With HSE06, we obtain for the point defect Nb_Ta in Mo5Ta4 (space group I4/mmm) (sublattice concentration 1/12) a density of electronic states g(E) within roughly 0.4 eV on either side of the Fermi level of 0.547 states/eV per atom.

With PBEsol, we obtain for ZrTaNb6 (space group Amm2) a density of electronic states g(E) within roughly 0.4 eV on either side of the Fermi level of 1.436 states/eV per atom.